[HSE] 2H-SiC: theoretical E_gap = 3.16 eV [expt.: band gap 3.2 eV (2H)]
[r²SCAN] Lu₅In₃ (P6₃/mcm): theoretical E_gap = 0.00 eV
[r2SCAN+rVV10] Pr₂Tb₃Ga₄ (Pnma) (remark: 4f levels left out): theoretical E_gap = 0.00 eV
[HSE] Ag₂CdGeTe₄ (Pc): theoretical E_gap = 0.97 eV